HSE06 (partly with r²SCAN force constants) + T-matrix predicts that substitutional selenium in Ge-I (neutral) (remark: not checked against measurements; rough, as its electronic state depends on the k-points; the force constants are rough) has a lowest-lying phonon scattering resonance frequency, phase-shift derived, sharp or broad of 4.8 THz.

r²SCAN+rVV10//rev-vdW-DF2 predicts that Al(CH3)2ClI adsorbed on Al-terminated D023-ZrAl3(110) (remark: the same calculation in rev-vdW-DF2 missed its lab check) has a formation energy relative to Al(s), CH4(g), HCl(g), HI(g) and H2(g) of -2.79 eV.